DFT results

## Ta$_{50}$B$_{22}$N$_{28}$ glass (at.%)
r²SCAN results
remark: a learned potential made the glass; this method failed its lab check
κ$_{tot}$ at 100 K: 1.27 W/mK
κ$_{tot}$ at 150 K: 1.81 W/mK
κ$_{tot}$ at 200 K: 2.33 W/mK
κ$_{tot}$ at 250 K: 2.85 W/mK
κ$_{tot}$ at 400 K: 4.36 W/mK
κ$_{tot}$ at 500 K: 5.36 W/mK

## glassy Cu$_{69}$Hf$_{31}$ (at.%)
r²SCAN results
remark: a learned potential made the glass; this method failed its lab check
κ$_{tot}$ at 100 K: 1.89 W/mK
κ$_{tot}$ at 150 K: 2.67 W/mK
κ$_{tot}$ at 200 K: 3.41 W/mK
κ$_{tot}$ at 250 K: 4.15 W/mK
κ$_{tot}$ at 400 K: 6.40 W/mK
κ$_{tot}$ at 500 K: 7.93 W/mK

## glassy Zr$_{65}$Ni$_{35}$ (at.%)
r²SCAN results
remark: a learned potential made the glass; this method failed its lab check
κ$_{tot}$ at 100 K: 2.00 W/mK
κ$_{tot}$ at 150 K: 2.81 W/mK
κ$_{tot}$ at 200 K: 3.59 W/mK
κ$_{tot}$ at 250 K: 4.35 W/mK
κ$_{tot}$ at 400 K: 6.64 W/mK
κ$_{tot}$ at 500 K: 8.18 W/mK

## glassy Mo$_{59}$Ta$_{41}$ (at.%)
r²SCAN results
remark: a learned potential made the glass; this method failed its lab check
κ$_{tot}$ at 100 K: 2.59 W/mK
κ$_{tot}$ at 150 K: 3.70 W/mK
κ$_{tot}$ at 200 K: 4.77 W/mK
κ$_{tot}$ at 250 K: 5.83 W/mK
κ$_{tot}$ at 400 K: 8.99 W/mK
κ$_{tot}$ at 500 K: 11.1 W/mK